Computed values

PBEsol gives tetragonal Ta-Pd compound Ta₂Pd (P4/nmm) an electron-phonon resistivity at 300 K of 21.6 μΩ cm.

HSE06+D3 gives trigonal Mg₂Al₂S₃Te₂ (P3̄m1) (pressure: 1.5 GPa) a relative volume change of -4.175 %.

PET-MAD-S 1.6 (machine-learned potential) gives tetragonal MgInAlTe₄ (magnesium indium aluminum telluride) (I4̄) a mean atomic volume of 34.7 Å³/atom.

HSE06+BSE gives tetragonal MgZn₂O₃ (magnesium zinc oxide) (I4̄m2) a n(589 nm) with excitonic effects of 2.071.

r2SCAN gives V4Ni (C2/m) (remark: without LO-TO splitting) an ω_max(Γ) of 304 1/cm.

PBEsol predicts that Ti2NiAg (Fm-3m) (on the lattice of Sc2NiAg) has a net magnetization of 0.42 μB/atom.

Stillinger-Weber (force field) predicts that rhombohedral Cd₄Hg₃S₆Se (R3m) has a bulk modulus B_0 of 62 GPa.

BLYP predicts that LiIrTe2 (P-3m1) has a computed energy band gap of 0.20 eV.

rev-vdW-DF2 gives trigonal In₃GaSb₂As₂ (P3m1) (remark: doubtful: it includes the strain energy of another functional's geometry) a ΔE_f of -0.08 eV atom⁻¹.

PBEsol predicts that HfCuNi3Zn (R3m) has a mean atomic volume of 12.6 Å³/atom.

HSE06 predicts that tetragonal CuHf₂P₃ (copper hafnium phosphide) (P4̄m2) has an elastic tensor component C33 of 223.1 GPa, an elastic tensor component C44 of 15.14 GPa, a Poisson's ratio (Voigt–Reuss–Hill average) of 0.351, a v_L (polycrystal) of 4.756 km/s, a v_t (polycrystal) of 2.276 km/s and a Debye temperature from elastic wave velocities of 299.6 K.

r2SCAN+D3(BJ)-ATM gives tetragonal V-Rh-In compound VRhIn (P4/nmm) a computed energy band gap of 0.00 eV.

HSE06 predicts that orthorhombic Ti-Nb-Fe compound TiNbFe (Imma) (remark: without LO-TO splitting) has an ω_max(Γ) of 357 1/cm.

r2SCAN gives orthorhombic Ti₃V₃MoW₂Co₃ (Imm2) a ρ of 9.547 g/cc, a mean nearest-neighbour (NN) spacing of 2.595 angstrom, an a of 4.250 angstrom, a b-axis length of 12.75 angstrom, a lattice constant c of 6.012 angstrom and an average distance from Mo to its 8 nearest neighbors of 2.598 angstrom.

PBEsol predicts that tetragonal Ta-Nb-Mo compound Ta₄Nb₇Mo (I4/mmm) has a near-Fermi-level density of states (DOS, window half-width ≈ 0.4 eV) of 1.254 states/eV per atom.

r2SCAN predicts that tetragonal GaGe₂Sb (I4̄2d) (pressure: 6 GPa) has a relative volume change of -8.157 %.